Calculated properties

1. ScFeTa2O8 [Imm2]: DFT (PBE) magnetic moment 0.42 μB per atom
2. TiCoNi2Al2 [P3m1], +3% biaxial strain in the (0001) plane: EAM (force field) strain energy 14.54 meV per atom, mean biaxial stress (tension positive) 4.972 GPa
3. beryllium selenate (BeSeO4) [I-4]: MACE-MPA-0 (machine-learned potential) single-crystal elastic constant C44 34.58 GPa, ν_VRH 0.165, longitudinal acoustic velocity (polycrystalline average) 4.837 km/s, polycrystalline transverse sound velocity 3.064 km/s, θD from elastic constants 420.1 K
4. WSTe [P-6m2]: DFT (PBE) (remark: doubtful: it includes the strain energy of another functional's geometry) heat of formation -0.32 eV atom⁻¹